Calculated properties

| Crystal | Theory | Remark | Thermal conductivity at room temperature from Allen-Feldman theory [W m⁻¹ K⁻¹] | Thermal diffusivity coefficient at room temperature [mm²/s] |
|---|---|---|---|---|
| amorphous Si89Sr11 oxide | r2SCAN+rVV10 | a learned potential made the glass; this method failed its lab check; its conductivities tend to be low | 0.841 | 0.499 |
| amorphous Hf62Zr33La5 oxide | r2SCAN+rVV10 | a learned potential made the glass; this method failed its lab check; its conductivities tend to be low | 0.891 | 0.351 |